First-principles data

With r2SCAN-D4//rev-vdW-DF2, we obtain for solid Ga(CH6N2)(Me)3 (CH6N2 has SMILES CNN) (4 formula units per primitive cell of the P21/c molecular crystal) (remark: the same calculation in rev-vdW-DF2 missed its lab check on differences between like compounds) an electronic energy change on sublimation (no vibrational terms) of 90.3 kJ mol⁻¹, an enthalpy of sublimation at 298 K of 85.3 kJ mol⁻¹ and a DFT-D4 dispersion term in the electronic sublimation energy of 37.6 kJ mol⁻¹.

With r2SCAN+rVV10//rev-vdW-DF2, we obtain for solid Fe(tBu-amd)2 (molecular crystal, space group Aea2, 2 formula units per primitive cell) (remark: the same calculation in rev-vdW-DF2 missed its lab check on differences between like compounds) an electronic energy change on sublimation (no vibrational terms) of 141.0 kJ mol⁻¹ and an enthalpy of sublimation at 298 K of 135.3 kJ mol⁻¹.

With PBE0-D4//rev-vdW-DF2, we obtain for bulk solid Fe(C₅H₅)₂ (2 formula units per primitive cell of the P21/c molecular crystal) (remark: the same calculation in rev-vdW-DF2 missed its lab check on differences between like compounds) an electronic energy change on sublimation (no vibrational terms) of 70.8 kJ mol⁻¹, an enthalpy of sublimation at 298 K of 65.6 kJ mol⁻¹ and a DFT-D4 dispersion term in the electronic sublimation energy of 78.7 kJ mol⁻¹.

With PBE0-D4//rev-vdW-DF2, we obtain for solid Al(C7H9N)Cl3 (C7H9N has SMILES Cc1cncc(C)c1) (hypothetical P-1 molecular crystal with 2 formula units in the primitive cell, packing taken from the Ga analog) (remark: the same calculation in rev-vdW-DF2 missed its lab check on differences between like compounds) an electronic energy change on sublimation (no vibrational terms) of 118.5 kJ mol⁻¹, an enthalpy of sublimation at 298 K of 111.9 kJ mol⁻¹ and a DFT-D4 dispersion term in the electronic sublimation energy of 95.9 kJ mol⁻¹.

Calculations on the sublimation 1/2 Ga2(NEt2)2H4(s) → GaC4H12N(g) (hypothetical P21/c molecular crystal with 2 formula units in the primitive cell, packing taken from the Al analog) with r2SCAN+rVV10//rev-vdW-DF2 (remark: the same calculation in rev-vdW-DF2 missed its lab check on differences between like compounds) yield an electronic energy change on sublimation (no vibrational terms) of 149.0 kJ mol⁻¹ and a latent heat of sublimation at 298 K, estimated by subtracting 2RT from the static energy of 144.0 kJ mol⁻¹.

Calculations on the sublimation 1/3 Cu3(C5HF6N2)3(s) → CuC5F6HN2(g) (C5HF6N2 has SMILES FC(F)(F)c1cc(C(F)(F)F)[n-]n1) (2 formula units per primitive cell of the P-1 molecular crystal) with rev-vdW-DF2 (remark: this method missed its lab check on differences between like compounds; this functional's sublimation energies depend on the pseudopotentials) yield an electronic energy change on sublimation (no vibrational terms) of 302.2 kJ mol⁻¹ and an enthalpy of sublimation at 298 K of 293.8 kJ mol⁻¹.

Calculations on solid-state Zn(C₁₀H₂₂N₂)Cl₂ whose C₁₀H₂₂N₂ unit is written CN(C)C₁CCCCC₁N(C)C in SMILES (ordered representation of a disordered molecular crystal, in space group P21/c, primitive cell containing 4 formula units) with r2SCAN-D4//rev-vdW-DF2 (remark: the same calculation in rev-vdW-DF2 missed its lab check on differences between like compounds) yield an electronic energy change on sublimation (no vibrational terms) of 129.9 kJ mol⁻¹, a latent heat of sublimation at 298 K, estimated by subtracting 2RT from the static energy of 125.0 kJ mol⁻¹ and a DFT-D4 dispersion term in the electronic sublimation energy of 57.0 kJ mol⁻¹.

With r2SCAN-D4//rev-vdW-DF2, we obtain for solid W(C2HF2N)(CO)5 (C2HF2N has SMILES [C-]#[N+]C(F)F) (hypothetical P-1 molecular crystal with 2 formula units in the primitive cell, packing taken from the Cr analog) (remark: the same calculation in rev-vdW-DF2 missed its lab check on differences between like compounds) an electronic energy change on sublimation (no vibrational terms) of 96.0 kJ mol⁻¹, an enthalpy of sublimation at 298 K of 90.3 kJ mol⁻¹ and a DFT-D4 dispersion term in the electronic sublimation energy of 51.3 kJ mol⁻¹.

With rev-vdW-DF2, we obtain for solid Ru(C9H12)(acac)2 (C9H12 has SMILES C1=CC2CC=CC(C1)C2) (2 formula units per primitive cell of the P-1 molecular crystal) (remark: this method missed its lab check on differences between like compounds; this functional's sublimation energies depend on the pseudopotentials) an electronic energy change on sublimation (no vibrational terms) of 136.9 kJ mol⁻¹, a latent heat of sublimation at 298 K, estimated by subtracting 2RT from the static energy of 132.0 kJ mol⁻¹, a static sublimation energy without molecular relaxation of 141.9 kJ mol⁻¹ and a single-molecule energy change on optimisation in vacuo from the solid-state geometry of -5.0 kJ mol⁻¹.

With r2SCAN+rVV10//rev-vdW-DF2, we obtain for solid Ti(C11H20N3)(iPr-guan)(NMe2)2 (C11H20N3 has SMILES CC(C)(C)n1ccn(C(C)(C)C)c1=[N-]) (molecular crystal, P212121, Z = 4 (primitive cell)) (remark: the same calculation in rev-vdW-DF2 missed its lab check on differences between like compounds) an electronic energy change on sublimation (no vibrational terms) of 152.9 kJ mol⁻¹ and a latent heat of sublimation at 298 K, estimated by subtracting 2RT from the static energy of 148.0 kJ mol⁻¹.

Calculations on the sublimation MoOF4(s) → MoOF4(g) (chain structure, space group P21/c, 8 formula units per primitive cell) with PBE0-D4//rev-vdW-DF2 (remark: the same calculation in rev-vdW-DF2 missed its lab check on differences between like compounds) yield an electronic energy change on sublimation (no vibrational terms) of 65.4 kJ mol⁻¹, an enthalpy of sublimation at 298 K of 60.7 kJ mol⁻¹ and a DFT-D4 dispersion term in the electronic sublimation energy of 41.5 kJ mol⁻¹.

Calculations on Cu(OAc)(s) → Cu(OAc)(g) (1D chain structure, P21/m, 4 f.u. per primitive cell) with PBE0-D4//rev-vdW-DF2 (remark: the same calculation in rev-vdW-DF2 missed its lab check on differences between like compounds; a free molecule has an imaginary mode) yield an electronic energy change on sublimation (no vibrational terms) of 260.3 kJ mol⁻¹, an enthalpy of sublimation at 298 K of 252.8 kJ mol⁻¹ and a DFT-D4 dispersion term in the electronic sublimation energy of 65.0 kJ mol⁻¹.

With rev-vdW-DF2, we obtain for solid Ni(S2CNEt2)2 (2 formula units per primitive cell of the P21/c molecular crystal) (remark: this method missed its lab check on differences between like compounds; this functional's sublimation energies depend on the pseudopotentials) an electronic energy change on sublimation (no vibrational terms) of 165.5 kJ mol⁻¹, an enthalpy of sublimation at 298 K of 162.3 kJ mol⁻¹, a static sublimation energy without molecular relaxation of 169.2 kJ mol⁻¹ and a single-molecule energy change on optimisation in vacuo from the solid-state geometry of -3.7 kJ mol⁻¹.

With PBE0-D4//rev-vdW-DF2, we obtain for the sublimation 1/2 Al2(C7H13N2)2(Me)4(s) → AlC9H19N2(g) (C7H13N2 has SMILES CC(C)[N-]C1=NCCC1) (molecular crystal, space group P21/c, 2 formula units per primitive cell) (remark: the same calculation in rev-vdW-DF2 missed its lab check on differences between like compounds) an electronic energy change on sublimation (no vibrational terms) of 118.5 kJ mol⁻¹ and an enthalpy of sublimation at 298 K of 111.4 kJ mol⁻¹.

With r2SCAN-D4//rev-vdW-DF2, we obtain for the sublimation 1/2 Ga2(C6H14N3)2(Et)4(s) → GaC10H24N3(g) (molecular crystal in the P-1 structure, primitive cell of 1 formula unit) (remark: the same calculation in rev-vdW-DF2 missed its lab check on differences between like compounds) an electronic energy change on sublimation (no vibrational terms) of 183.7 kJ mol⁻¹ and a latent heat of sublimation at 298 K, estimated by subtracting 2RT from the static energy of 178.7 kJ mol⁻¹.

Calculations on solid Sn(C6H10NS2)2(C4H9)2 (C6H10NS2 has SMILES S=C([S-])N1CCCCC1, C4H9 has SMILES [CH2-]CCC) (2 formula units per primitive cell of the C2/c molecular crystal) with rev-vdW-DF2 (remark: this method missed its lab check on differences between like compounds; this functional's sublimation energies depend on the pseudopotentials) yield an electronic energy change on sublimation (no vibrational terms) of 186.4 kJ mol⁻¹, a latent heat of sublimation at 298 K, estimated by subtracting 2RT from the static energy of 181.5 kJ mol⁻¹, a static sublimation energy without molecular relaxation of 193.2 kJ mol⁻¹ and a single-molecule energy change on optimisation in vacuo from the solid-state geometry of -6.8 kJ mol⁻¹.

Calculations on solid Ga2(C4H10N2O2)(iPr)4 (C4H10N2O2 has SMILES CN([O-])CCN(C)[O-]) (2 formula units per primitive cell of the P-1 molecular crystal) with PBE0-D4//rev-vdW-DF2 (remark: the same calculation in rev-vdW-DF2 missed its lab check on differences between like compounds) yield an electronic energy change on sublimation (no vibrational terms) of 120.3 kJ mol⁻¹, a latent heat of sublimation at 298 K, estimated by subtracting 2RT from the static energy of 115.4 kJ mol⁻¹ and a DFT-D4 dispersion term in the electronic sublimation energy of 124.2 kJ mol⁻¹.

Calculations on the sublimation 1/2 Ti2(C4H11N)4(NtBu)2Cl4(s) → TiC12Cl2H31N3(g) (C4H11N has SMILES CC(C)(C)N) (2 formula units per primitive cell of the P21/c molecular crystal) with PBE0-D4//rev-vdW-DF2 (remark: the same calculation in rev-vdW-DF2 missed its lab check on differences between like compounds) yield an electronic energy change on sublimation (no vibrational terms) of 153.0 kJ mol⁻¹ and a latent heat of sublimation at 298 K, estimated by subtracting 2RT from the static energy of 148.0 kJ mol⁻¹.

Calculations on solid In(acac)(Me)2 (2 formula units per primitive cell of the P-1 molecular crystal) with r2SCAN-D4//rev-vdW-DF2 (remark: the same calculation in rev-vdW-DF2 missed its lab check on differences between like compounds) yield an electronic energy change on sublimation (no vibrational terms) of 97.1 kJ mol⁻¹, an enthalpy of sublimation at 298 K of 90.8 kJ mol⁻¹ and a DFT-D4 dispersion term in the electronic sublimation energy of 46.7 kJ mol⁻¹.

Calculations on solid Al(C5H6ClO2)3 (C5H6ClO2 has SMILES CC(=O)C(Cl)=C(C)[O-]) (2 formula units per primitive cell of the C2/c molecular crystal) with rev-vdW-DF2 (remark: this method missed its lab check on differences between like compounds; this functional's sublimation energies depend on the pseudopotentials) yield an electronic energy change on sublimation (no vibrational terms) of 150.8 kJ mol⁻¹, a latent heat of sublimation at 298 K, estimated by subtracting 2RT from the static energy of 145.8 kJ mol⁻¹, a static sublimation energy without molecular relaxation of 155.0 kJ mol⁻¹ and a single-molecule energy change on optimisation in vacuo from the solid-state geometry of -4.2 kJ mol⁻¹.

With PBE0-D4//rev-vdW-DF2, we obtain for the sublimation Al2(C7H17N2O)2(Me)4(s) → Al2(C7H17N2O)2(Me)4(g) (C7H17N2O has SMILES CN(C)CC([O-])CN(C)C) (molecular crystal, space group P-1, 1 formula unit per primitive cell, hypothetical packing copied from the In analogue, an ordered model of a disordered crystal) (remark: the same calculation in rev-vdW-DF2 missed its lab check on differences between like compounds) an electronic energy change on sublimation (no vibrational terms) of 102.4 kJ mol⁻¹, a latent heat of sublimation at 298 K, estimated by subtracting 2RT from the static energy of 97.5 kJ mol⁻¹ and a DFT-D4 dispersion term in the electronic sublimation energy of 137.5 kJ mol⁻¹.

With r2SCAN-D4//rev-vdW-DF2, we obtain for solid Ru(C5Me5)(S2CNMe2)(CO) (4 formula units per primitive cell of the P-1 molecular crystal) (remark: the same calculation in rev-vdW-DF2 missed its lab check on differences between like compounds) an electronic energy change on sublimation (no vibrational terms) of 123.0 kJ mol⁻¹, a latent heat of sublimation at 298 K, estimated by subtracting 2RT from the static energy of 118.1 kJ mol⁻¹ and a DFT-D4 dispersion term in the electronic sublimation energy of 73.0 kJ mol⁻¹.

With r2SCAN-D4//rev-vdW-DF2, we obtain for solid Mo(C5H15N2Si)(NtBu)2Br (C5H15N2Si has SMILES CN(C)[N-][Si](C)(C)C) (molecular crystal, P21/c, Z = 4 per primitive cell, hypothetical packing taken from the W analogue, ordered model of a disordered structure) (remark: the same calculation in rev-vdW-DF2 missed its lab check on differences between like compounds) an electronic energy change on sublimation (no vibrational terms) of 102.2 kJ mol⁻¹, a latent heat of sublimation at 298 K, estimated by subtracting 2RT from the static energy of 97.3 kJ mol⁻¹ and a DFT-D4 dispersion term in the electronic sublimation energy of 68.9 kJ mol⁻¹.

With r2SCAN+rVV10//rev-vdW-DF2, we obtain for solid Sn(C8H21N2Si2)2 (C8H21N2Si2 has SMILES CC(=N[Si](C)(C)C)[N-][Si](C)(C)C) (molecular crystal, space group Pbcn, 4 formula units per primitive cell) (remark: the same calculation in rev-vdW-DF2 missed its lab check on differences between like compounds) an electronic energy change on sublimation (no vibrational terms) of 138.5 kJ mol⁻¹ and a latent heat of sublimation at 298 K, estimated by subtracting 2RT from the static energy of 133.6 kJ mol⁻¹.